Computed values

Formula & Space group & Method & Result \\
\hline
CaYRhPt & P4mm & r²SCAN & Rh-site V$_{zz}$ 1.02 ×10²¹ V/m²; EFG asymmetry parameter η at the Rh site 0.00 \\
KPdPaTe$_3$ & Cmcm & r2SCAN+rVV10 & K-site V$_{zz}$ -0.26 ×10²¹ V/m²; EFG asymmetry parameter η at the K site 0.81; magnitude of the K quadrupole coupling constant 0.377 MHz; highest-frequency K NQR line 0.208 MHz \\
pyrochlore europium hafnate & - & r²SCAN & Hf-site V$_{zz}$ 34.6 ×10²¹ V/m²; EFG asymmetry parameter η at the Hf site 0.00; magnitude of the Hf quadrupole coupling constant 2820 MHz; highest-frequency Hf NQR line 604 MHz \\
LaY$_4$Au$_5$ & P4/mmm & r²SCAN & La-site V$_{zz}$ -8.21 ×10²¹ V/m²; EFG asymmetry parameter η at the La site 0.00; magnitude of the La quadrupole coupling constant 40.9 MHz; highest-frequency La NQR line 8.77 MHz \\
MnFe$_4$ & I4/m & r²SCAN & Mn-site V$_{zz}$ 0.73 ×10²¹ V/m²; EFG asymmetry parameter η at the Mn site 0.00; magnitude of the Mn quadrupole coupling constant 5.84 MHz; highest-frequency Mn NQR line 1.75 MHz; Fe-site V$_{zz}$ 1.77 ×10²¹ V/m²; EFG asymmetry parameter η at the Fe site 0.43 \\
TiFe$_6$Ge$_6$ & P6/mmm & r²SCAN & Ti-site V$_{zz}$ -3.59 ×10²¹ V/m²; EFG asymmetry parameter η at the Ti site 0.00; magnitude of the Ti quadrupole coupling constant 21.4 MHz; highest-frequency Ti NQR line 4.59 MHz; Fe-site V$_{zz}$ -3.57 ×10²¹ V/m²; EFG asymmetry parameter η at the Fe site 0.73 \\
CoCr(BO$_3$)$_2$ & R$\bar{3}$ & r2SCAN+U & O-site V$_{zz}$ -9.88 ×10²¹ V/m²; EFG asymmetry parameter η at the O site 0.27; magnitude of the O quadrupole coupling constant 6.12 MHz; highest-frequency O NQR line 1.81 MHz \\
SrCa$_2$RhIn & P4/mmm & r²SCAN & In-site V$_{zz}$ -27.9 ×10²¹ V/m²; EFG asymmetry parameter η at the In site 0.00; magnitude of the In quadrupole coupling constant 521 MHz; highest-frequency In NQR line 86.9 MHz \\
SrScPd$_2$Al$_4$ & Amm2 & r²SCAN & Sr-site V$_{zz}$ 4.04 ×10²¹ V/m²; EFG asymmetry parameter η at the Sr site 0.66; magnitude of the Sr quadrupole coupling constant 29.8 MHz; highest-frequency Sr NQR line 4.79 MHz; Sc-site V$_{zz}$ -3.64 ×10²¹ V/m²; EFG asymmetry parameter η at the Sc site 0.87 \\
Y$_8$Pd$_2$Au & C2/m & r²SCAN & Pd-site V$_{zz}$ -12.0 ×10²¹ V/m²; EFG asymmetry parameter η at the Pd site 0.80; magnitude of the Pd quadrupole coupling constant 191 MHz; highest-frequency Pd NQR line 52.3 MHz \\
KNiPS$_4$ & P4$_2$/mnm & r2SCAN+rVV10 & K-site V$_{zz}$ -0.52 ×10²¹ V/m²; EFG asymmetry parameter η at the K site 0.00; magnitude of the K quadrupole coupling constant 0.755 MHz; highest-frequency K NQR line 0.378 MHz; P-site V$_{zz}$ -0.67 ×10²¹ V/m²; EFG asymmetry parameter η at the P site 0.83 \\
HfZr3Rh2 & P4mm & r²SCAN & Hf-site V$_{zz}$ 8.25 ×10²¹ V/m²; EFG asymmetry parameter η at the Hf site 0.00; magnitude of the Hf quadrupole coupling constant 672 MHz; highest-frequency Hf NQR line 144 MHz \\